Crystal	Case	Theory	Remark	Result
Ge–Ge bond rupture on H₂O attack in aqueous medium (germanium represented by the cluster GeH(OH)2–GeH3)	neat H₂O, direct path not via an adduct, 3 added explicit H₂O	ωB97M-V/SMD//B3LYP-D4	this method missed its lab check; ωB97M-V's barriers for Ge and SiGe are far above those from measured etch rates	Gibbs free energy barrier at 25 °C (largest rise from the reactants or any preceding minimum) 147.6 kJ mol⁻¹; log10 of the Eyring rate constant per bond (s⁻¹) in pure water at 25 °C -13.1
aqueous cleavage of the Zn-O bond of Zn(OH)(H2O)2-OIn(OH)2(H2O) (a cluster model of an oxide of In, Ga, Zn or Sn, such as IGZO or ITO) by oxalic acid	3 added explicit waters, c(etchant) = 1 mol/L, via initial addition of the new group to the metal	PBE0-D3(BJ)/SMD//B3LYP-D4	this method missed its lab check; rough, as its top isn't a saddle; the metal has fewer neighbors than in many solids, so may react far more easily than its film; the metal may hold too few waters; ωB97M-V's barriers on metals are below measured ones; forms with a further bridge, which can be much lower, were left out	Gibbs free energy barrier at 25 °C (largest rise from the reactants or any preceding minimum) 37.1 kJ mol⁻¹; log₁₀(k_TST/s⁻¹) per bond (25 °C, [etchant] = 1 M) 6.3